Q: What does HISS give for the selenium–tellurium complex (SeSi–TeSi) in Si-I (net spin 1 μB at charge +1 and 0 μB at charge 0) (remark: depends on the cell's size; such barriers missed their lab check, and real ones can be far lower)?
A: The Marcus barrier height for electron trapping at the defect with charge +1 is 0.12 eV.